Computed values

Formula & Functional & Remark & Allen-Feldman thermal conductivity at room temperature [W m⁻¹ K⁻¹] & Thermal diffusivity coefficient at room temperature [mm²/s] \\
\hline
a-Ti-Y-O (cation ratio Ti:Y = 64:36) & r2SCAN+rVV10 & a learned potential made the glass; this method failed its lab check; its conductivities tend to be low & 1.06 & 0.411 \\
amorphous As31Se52Te17 & r2SCAN+rVV10 & a learned potential made the glass; this method failed its lab check; its conductivities tend to be low & 0.141 & 0.109 \\
non-crystalline gallium-germanium-arsenic-tellurium (15 at.% Ga, 9 at.% Ge, 20 at.% As and 56 at.% Te) & r2SCAN+rVV10 & a learned potential made the glass; this method failed its lab check; its conductivities tend to be low & 0.132 & 0.108 \\
non-crystalline germanium-silicon-arsenic-selenium (30 at.% Ge, 12 at.% Si, 28 at.% As and 30 at.% Se) & r2SCAN+rVV10 & a learned potential made the glass; this method failed its lab check; its conductivities tend to be low & 0.198 & 0.132 \\
non-crystalline Al21.4Ti15.5O63.1 & r2SCAN+rVV10 & a learned potential made the glass; this method failed its lab check; its conductivities tend to be low & 1.38 & 0.538 \\
amorphous In17Te75Se8 & r2SCAN+rVV10 & a learned potential made the glass; this method failed its lab check; its conductivities tend to be low & 0.136 & 0.120 \\
non-crystalline Al29.2P7.7O63.1 & r2SCAN+rVV10 & a learned potential made the glass; this method failed its lab check; its conductivities tend to be low & 1.13 & 0.517 \\
non-crystalline Sn14.1In13.4Ga9.7O62.8 & r2SCAN+rVV10 & a learned potential made the glass; this method failed its lab check; its conductivities tend to be low & 0.790 & 0.317 \\